Computed values

r2SCAN meta-GGA predicts that HfTiMo14 (space group Cmmm) has a mean net atomic charge of Hf from Bader analysis of 1.11 e, a mean net atomic charge of Ti from Bader analysis of 1.20 e and a mean net atomic charge of Mo from Bader analysis of -0.17 e.

r2SCAN meta-GGA predicts that tetragonal GaAu5Eu (space group I-4m2) has a mean net atomic charge of Eu from Bader analysis of 1.48 e, a mean net atomic charge of Au from Bader analysis of -0.43 e and a mean net atomic charge of Ga from Bader analysis of 0.67 e.

r2SCAN meta-GGA predicts that NiInCr4S8 (space group F-43m) has a mean net atomic charge of Ni from Bader analysis of 0.64 e, a mean net atomic charge of In from Bader analysis of 1.36 e, a mean net atomic charge of Cr from Bader analysis of 1.40 e and a mean net atomic charge of S from Bader analysis of -0.95 e.

r2SCAN meta-GGA gives tetragonal PtNb2Ta3 (space group P4/mmm) a mean net atomic charge of Ta from Bader analysis of 0.42 e, a mean net atomic charge of Nb from Bader analysis of 0.17 e and a mean net atomic charge of Pt from Bader analysis of -1.60 e.